Calculated properties

formula & space group & theory & remark & ΔH$_f$ [eV atom⁻¹] \\
\hline
Hf6In5Sb & Cmmm & r²SCAN+SOC & doubtful: it includes the strain energy of another functional's geometry & -0.25 \\
CuGe2As3 & Imm2 & WC & doubtful: it includes the strain energy of another functional's geometry & 0.00 \\